Computed values

DFT-r2SCAN gives bismuth at the cadmium position (site 1 of 2) in CdZnS2 [Cm] (site fraction 1/8) a ΔE_sub of 2.60 eV.